Calculated properties

1. Nb1 O4 V1 in P-42_1m, tetragonal, in the ferromagnetic phase: DFT-PBEsol volume 10.8 Å³ per atom
2. YB6 (yttrium hexaboride) in Pm-3m, cubic: DFT (r2SCAN) volume 9.8 Å³ per atom
3. Mo3 S7 Se1 V1 in P3m1, trigonal: rev-vdW-DF2 volume 18.0 Å³ per atom
4. N4 Nb2 Ta1 V1 in P-6m2, hexagonal, P-6m2-type order, 18% pairs of dissimilar atoms: DFT (r2SCAN) volume 10.3 Å³ per atom
5. Nb1 O6 Pb2 Sb1 in Amm2, orthorhombic: DFT-PBEsol volume 15.5 Å³ per atom
6. Cl1 P1 Sb2 in P3m1, trigonal, pressurized to 1.5 GPa: DFT-PBEsol volume 23.9 Å³ per atom
7. Ga3 N2 P2 Sb1 in Pm, monoclinic, pressurized to 20 GPa: DFT-PBEsol volume 13.3 Å³ per atom
8. Cu1 W1 in R-3m, rhombohedral: SevenNet-0 (machine-learned potential) volume 14.7 Å³ per atom
9. Cl4 In1 Li1 in R-3m, rhombohedral, pressurized to 2 GPa: DFT-PBEsol volume 21.0 Å³ per atom
10. ordered VS1.5Se0.5 in P-3m1, trigonal: PBE+D3(BJ) volume 17.1 Å³ per atom
11. Ag1 Cl6 Cs1 K1 Sb1 in F-43m, cubic: DFT-PBE volume 31.2 Å³ per atom
12. Bi2 Sn1 Te4 in I-4m2, tetragonal: DFT-PBEsol volume 34.2 Å³ per atom
13. C2 Cr4 Ge1 Zn1 in P-6m2, hexagonal: SevenNet-l3i5 (machine-learned potential) volume 11.1 Å³ per atom
14. BaCaSb4O12 in P-31m: MACE-MPA-0 (machine-learned potential) volume 15.1 Å³ per atom
15. In2AlAs3 in I-4m2: DFT (r2SCAN) volume 26.4 Å³ per atom
16. Al1 N5 Sc3 Y1 in R3m, rhombohedral: PET-OMat-S (machine-learned potential) volume 11.5 Å³ per atom